Formula; Case; Functional; M_tot per cell [μB]; Maximum spin magnetic moment on a single atom [μB]
zircon ScVO4; tungsten dopant on a scandium site (W(Sc)), 1 in 6; DFT (r2SCAN); 3; 0.778